DFT results

formula & system & theory & remark & result \\
\hline
monoclinic HfO$_{2}$ & tin–tin complex ($\mathrm{Sn_{Hf}}$–$\mathrm{Sn_{Hf}}$), charge -1, spin 1/2, about C1 symmetry, nucleus: Sn with 6 O at 2.03 to 2.21 Å, part of the defect, 4.0 Å from the atom with the most spin & PBEsol on HSE06 geometries & this charge is never the stable one; the isotropic part lacks core polarization & isotropic ¹¹⁹Sn hyperfine coupling a -1113 MHz; axial ¹¹⁹Sn hyperfine coupling b (A∥ = a + 2b) -7.04 MHz \\
Ga-Zn-O in the amorphous phase (Ga:Zn at. ratio 2:1) & O atom (bonded to 2 Ga and 1 Zn; 3.93 Å from the defect) at interstitial H (charge -1; as a hydroxyl; nearest metals Ga at 2.2 Å, Ga at 2.2 Å, Zn at 2.4 Å, Ga at 2.9 Å and Ga at 3.1 Å) & HSE06 on r2SCAN geometries & such values missed their lab check; a learned potential made the glass; metals trap two of the electrons & quadrupole coupling C_Q of ¹⁷O 6.07 MHz \\
bare Si0.5Ge0.5(100), with buckled dimers (p(2×2)) & O atom (bonded to 2 H, and to Si of the surface) of intact adsorbed H2O, coverage 0.82 per nm² & r2SCAN on r2SCAN+rVV10 geometries & one random arrangement of the alloy & Bader charge of O (ground state) -1.37 e; Bader charge of O (with the core hole, counting its charge) -0.93 e; adsorbate's gain of Bader electrons with the core hole (which overstates the charge transfer) 0.38 \\
product-side complex on the gas-phase ligand-exchange pathway from HfH$_{3}$F + SiH$_{4}$ to HfH$_{4}$ + SiH$_{3}$F & singlet state & PBE0-D3(BJ)//ωB97X-D3(BJ) & not checked against measurements & enthalpy at 298 K relative to the separated reactants 62.8 kJ/mol \\
reactant complex of the gas-phase addition W((CH3)3CN)2(N(CH3)2)2 + SiH2Cl2 → W(SiH2ClNC(CH3)3)((CH3)3CN)(N(CH3)2)2Cl & singlet state & r2SCAN-D4//ωB97X-D3(BJ) & not checked against measurements & enthalpy at 298 K relative to the separated reactants -17.3 kJ/mol \\
defect-free bcc Mo & uniaxial extension normal to (431), 0 K, transverse dimensions held constant, no shearing, minimal periodic cell forbids slip, + = tension & RPBE & - & normal stress (at 31.5% strain) 40.0 GPa; normal stress (at 33% strain) 39.9 GPa; normal stress (at 36% strain) 39.4 GPa; normal stress (at 39% strain) 38.7 GPa \\
monoclinic ZrO$_{2}$ & palladium substituting for zirconium, charge +2, spin 1, about C1 symmetry, nucleus: O with 3 Zr at 2.03 to 2.22 Å, 2.72 Å from the atom with the most spin & DD-PBE0 on HSE06 geometries & a lower, rearranged state exists & isotropic ¹⁷O hyperfine coupling a -5.21 MHz; axial ¹⁷O hyperfine coupling b (A∥ = a + 2b) -5.26 MHz; quadrupole coupling eQVzz/h of ¹⁷O -1.47 MHz; net spin on the atom (in its Voronoi cell) 0.065 electrons \\
MoI$_{4}$* → MoI$_{3}$* + I* on the Si-terminated Mo$_{3}$Si(110) surface with 3.7 N(CH$_{3}$)$_{2}$/nm² preadsorbed & simulation cell of 1.35 nm² in the surface plane & harmonic transition-state theory on r2SCAN+rVV10//rev-vdW-DF2 & the same calculation in rev-vdW-DF2 missed its lab check on clean surfaces' barriers; the barrier may be too high, as the path starts above the reactants' lowest state; the layer rearranges into a higher form than its reference, and a lower one may exist; the search may have missed a lower arrangement of the layer; any barrier to entering the layer is left out; may be too fast, as any rise to the separated fragments isn't counted & log10 of the reaction probability per collision from the gas (300 °C, if the layer doesn't block it) -2.4 \\
Ga-Zn-O in the amorphous phase (Ga:Zn at. ratio 1:5) & O atom (bonded to 4 Zn; 3.04 Å from the defect) at an O vacancy (charge +2; the missing O was bonded to 4 Zn; nearest metals Zn at 1.6 Å, Zn at 1.9 Å, Zn at 2.2 Å, Zn at 2.5 Å and Zn at 3.1 Å) & HSE06 on r2SCAN geometries & such values missed their lab check; a learned potential made the glass; includes a lasting rearrangement of the glass; the sign means little, as η is near 1 & quadrupole coupling C_Q of ¹⁷O 1.67 MHz \\
zero-bias junction of FE Hf$_{0.5}$Zr$_{0.5}$O$_{2}$(001) (Pca2_1) with Ti-terminated TiN(111) on both sides & 8 cation planes, ordered alloy model, TiN in the rock-salt structure strained to fit the film, abrupt interfaces with a single polar domain, P counted from cubic fluorite, top-interface first electrode plane with its metal swapped for Pt, polarized away from the top interface & r2SCAN+rVV10 & not checked against measurements; an electrode reconstructed; the film became distorted at an interface; the reference film became distorted at an interface & shift of the top interface's electron barrier from the unmodified interface's 1.69 eV \\
amorphous In-Ga-Zn oxide (In:Ga:Zn = 4:1:1) & O atom (neighbours Ga at 1.83 Å (which has 4 O), Zn at 1.95 Å (4 O), In at 2.08 Å (6 O); 1.52 Å from the defect) at an O vacancy (charge +2; the missing O was bonded to 2 In and 1 Ga; nearest metals Ga at 2.2 Å, In at 2.3 Å, In at 2.4 Å, Zn at 3.0 Å and In at 3.0 Å), 1 eV broadening, energy scale calibrated to ZnO's measured peak & LAK with a full core hole on r2SCAN geometries & not checked against measurements; a learned potential made the glass; includes a lasting rearrangement of the glass & peak cross-section of the O K-edge absorption (1st of 4 peaks) 1.07 Mb; peak cross-section of the O K-edge absorption (2nd of 4 peaks) 0.98 Mb; peak cross-section of the O K-edge absorption (3rd of 4 peaks) 0.44 Mb; peak cross-section of the O K-edge absorption (4th of 4 peaks) 0.49 Mb \\
TiF$_{4}$(a) → TiF$_{3}$(a) + F(a) on Al-terminated Al$_{3}$Ti(110) predosed to a coverage of 17.1 H atoms/nm² & simulation cell of 1.4 nm² in the surface plane & r2SCAN+rVV10//rev-vdW-DF2 & the same calculation in rev-vdW-DF2 missed its lab check on clean surfaces' barriers; the layer rearranges into a higher form than its reference, and a lower one may exist; the search may have missed a lower arrangement of the layer; it binds differently on the clean surface & energy of the transition state less that on the clean surface, both relative to the gas 0.42 eV \\